Calculated properties

formula & symmetry & case & functional & remark & result \\
\hline
amorphous indium gallium oxide with an atomic In:Ga ratio of 1:5 & - & O atom (bonded to 4 Ga; 2.75 Å from the defect) at an O vacancy holding one H (charge +1; as H on metal; the missing O was bonded to 1 In and 2 Ga; nearest metals Ga at 1.6 Å, In at 2.3 Å, Ga at 2.7 Å, Ga at 2.9 Å and Ga at 3.2 Å) & HSE06 on r²SCAN geometries & such values missed their lab check; a learned potential made the glass; includes a lasting rearrangement of the glass & nuclear quadrupole coupling constant C_Q of ¹⁷O -3.34 MHz \\
GaN capped with SiO2 on its polar surfaces & - & O atom (bonded to 2 Si at 1.57 to 1.68 Å with an angle of 132°; 2.9 Å from the defect's centre; 3.2 Å into the amorphous SiO2 from the interface at the Ga face (0001) of GaN) at an O vacancy (charge +2; 0.7 Å into the amorphous SiO2 from the interface at the Ga face (0001) of GaN) in a stack & HSE06 ΔSCF & atoms' shifts narrowly missed their lab check; one small model of the interface & XPS binding-energy shift of O 1s from the same atom's defect-free value 2.22 eV \\
Ru(acac)2(CO)2 adsorbed on Al-terminated RuAl(100) & - & acac: acetylacetonate & rev-vdW-DF2 & - & shortest C-Al distance (adsorbate C, surface Al) 2.11 Å; r_max(Ru–O), adsorbate-internal bonds 2.27 Å \\
alpha-Al2O3 & - & Si–C complex (SiAl–CAl), charge +1, C3 symmetry, local vibrational mode: the only one, 2-fold degenerate & r²SCAN & its lab check passed, but had no case like this & ¹²C→¹³C isotope shift of the harmonic frequency for the defect's C atom -31.0 cm^-1 \\
ordered Mg0.125Zn0.875Se & F-43m, No. 216 & Br dopant on a Se site (BrSe), ordered-alloy host, Wyckoff position 16e, coordinated by 3 Zn and 1 Mg (mean bond length 2.47 Å), growth limit most favourable to the defect, Δμ(Br) = -1.95 eV, Δμ(Se) = -1.7 eV vs. the elemental phases & r²SCAN with HSE06 band edges + a hydrogenic model with r²SCAN's band mass & not checked against measurements & defect formation energy ΔHD,q (q = 0, EF = EV) 1.63 eV \\
amorphous indium gallium oxide with an atomic In:Ga ratio of 1:2 & - & O atom (bonded to 2 In and 2 Ga; to 1 In and 2 Ga without the defect; 2.87 Å from the defect) at interstitial H (charge -1; as a hydroxyl; nearest metals Ga at 2.3 Å, In at 2.5 Å, In at 2.5 Å, In at 2.8 Å and Ga at 3.1 Å) & r²SCAN & such values missed their lab check; a learned potential made the glass; metals trap two of the electrons, and in HSE06 such forms are almost never as stable as charge +1; includes a lasting rearrangement of the glass & nuclear quadrupole coupling constant C_Q of ¹⁷O -2.41 MHz; EFG tensor asymmetry 0.49 \\
MoF2* → MoF* + F* on the Mo/Si-terminated (110) surface of tetragonal MoSi2 & - & - & RPBE//rev-vdW-DF2 & this method puts whole depositions too far uphill & energy of reaction with all species adsorbed separately 0.07 eV \\
pristine (111) facet of Pt & - & ordered monolayer of the alcohol C4H10O (R-OH → RO* + ½ H2, R = butyl), coverage 5 molecules nm⁻², 1 per surface cell & rev-vdW-DF2 & this kind of calculation missed its lab check; such tilts were far too large & tilt angle of the tails relative to the surface normal 31 deg \\
dication [Hf(C6H5O3)(OH)(H2O)4]²⁺ in water & - & pentagonal bipyramidal, singlet, ligand bound by 1 carbonyl O and 1 phenolic O; ligand, in any protonation state: maltolate & ωB97M-V/SMD//B3LYP-D4 with no outer waters & - & highest occupied orbital eigenvalue εH -8.937 eV; E(LUMO) (may correspond to a diffuse state) 0.120 eV; gas-to-solution transfer energy (continuum solvent model) -832.1 kJ/mol; molecular dipole moment referenced to the center of mass 13.35 D \\
ligand-exchange equilibrium [Sn(C2H3O2)(OH)3(H2O)2] + C2H4O2 ⇌ [Sn(C2H3O2)2(OH)2(H2O)2] + H2O in water & - & ligand, in any protonation state: acetate & r²SCAN-D4/SMD//B3LYP-D4 with 12 explicit outer waters & not checked against measurements, and ωB97M-V/SMD's mean absolute error on binding constants is 2.5 log units & log_10 K (25 °C) 0.0 \\
amorphous In-Ga oxide (In:Ga = 1:1) & - & Ga atom (neighbours O at 1.82, 1.84 and 1.88 Å; H at 1.56 Å; nearest metal Ga at 2.98 Å; 1.56 Å from the defect) at an O vacancy holding one H (charge -1; as H on metal; the missing O was bonded to 2 In and 1 Ga; nearest metals Ga at 1.9 Å, In at 2.3 Å, In at 2.5 Å, In at 3.6 Å and Ga at 3.7 Å) & LAK ΔSCF on r²SCAN geometries & not checked against measurements; a learned potential made the glass; it may ionize in a larger cell; metals trap two of the electrons, and in HSE06 such forms are almost never as stable as charge +1; without the cell's charged background, about 0.2 eV higher per unit of positive charge & core-electron binding energy shift ΔCEBE of Ga 2p from the Ga mean in the defect-free film -0.21 eV \\
Hf0.5Zr0.5O2/SiO2 gate stack on Si(001) & - & Hf atom (bonded to 6 O at 1.97 to 2.41 Å; 4.3 Å from the defect's centre; 0.7 Å into the amorphous SiO2 from the SiO2/Hf0.5Zr0.5O2 interface nearest the channel's lower face) at interstitial H (charge +1; 2.8 Å into the amorphous SiO2 from the SiO2/Hf0.5Zr0.5O2 interface nearest the channel's lower face) in a stack & PBEsol ΔSCF on HSE06 geometries & atoms' shifts narrowly missed their lab check; one small model of the interface; a final state kept from drawing electrons into an empty level; the frozen core made Hf's shifts 21% too large in test molecules; includes this model's interface dipole & Hf 4f binding energy shift relative to the average inside the defect-free amorphous Hf0.5Zr0.5O2 0.87 eV; initial-state contribution to the Hf 4f core-level shift relative to the mean line position inside defect-free amorphous Hf0.5Zr0.5O2 0.63 eV; Hf 4f CLS, screening part (ref. mean line inside defect-free a-Hf0.5Zr0.5O2) 0.24 eV \\
amorphous indium gallium zinc oxide with an atomic ratio of In:Ga:Zn = 1:2:1 & - & Zn atom (bonded to 5 O; 3.62 Å from the defect) at an O vacancy (charge 0; the missing O was bonded to 1 In and 2 Ga; nearest metals Ga at 1.6 Å, Ga at 1.6 Å, In at 2.9 Å, Ga at 3.1 Å and Zn at 3.1 Å) & r²SCAN & such values missed their lab check; a learned potential made the glass & electric quadrupole interaction constant C_Q(⁶⁷Zn) -22.3 MHz; EFG tensor asymmetry 0.32 \\
pristine ruthenium (0001) substrate & - & C atom (in C7H9; bonded to 3 H and C) of the adsorbed product of the step Ru(EtCp)2 → Ru(EtCp)* + EtCp*, at a coverage of 0.99/nm² & PBEsol ΔSCF on r²SCAN+rVV10 geometries & its lab check passed, but had no case like this; the product may have lower forms & C 1s core-level binding energy (CLBE, Fermi-level reference, aligned to one measured peak) 284.87 eV \\
Si0.5Ge0.5(100) passivated with OH on the Si end and H on the Ge end of every dimer, switching sides from one dimer to the next in the row & - & N atom (in C8H25HfN4; bonded to H, 2 C and Hf) of reacted Hf(NMe2)4 (turned into C8H25HfN4 (with H from the slab, on O)), at a coverage of 0.82/nm² & PBEsol ΔSCF on r²SCAN+rVV10 geometries & its lab check passed, but had no case like this; one random arrangement of the alloy; other products may be lower & EB(N 1s) (adsorbate-free surface E_vac = 0, calibrated to one experimental line) 404.23 eV \\
the reaction Ni(Me-amd)2* → Ni(Me-amd)* + Me-amd* on Ni/Si-terminated NiSi(111) precovered with 7.8 Ni per nm² & - & 1.54 nm² cell, Me-amd: N,N'-dimethylacetamidinate & optB88-vdW//rev-vdW-DF2 & the same calculation in rev-vdW-DF2 missed its lab check on clean surfaces' barriers; the saddle has no imaginary mode on a rigid slab & energy of the activated complex relative to the reactant in the gas phase -4.37 eV; transition-state destabilization relative to the clean surface, both energies referenced to the gas (positive = less stable) 0.38 eV \\